compound	space group	case	functional	near-Fermi-level density of states (DOS, window half-width ≈ 0.4 eV) [states/eV per atom]
CaIr$_{2}$Ge$_{2}$	I4/mmm	substitutional Pt impurity at the Ir site, 1 out of 10	DFT-LDA	0.309
MgLaCu$_{2}$Si$_{2}$	C2/m	-	DFT-LDA	0.364
A15 Nb$_{3}$Al	-	-	r2SCAN+rVV10	1.195
Sc6Te2Se	C2/m	neutral Sc vacancy (next to 2 Se), 27-atom cell	r2SCAN-L	0.863